Computed values

* MgInN (R-3m): r²SCAN volume 17 Å³/atom
* LiV₂O₄ (#227): r²SCAN bulk modulus 151 GPa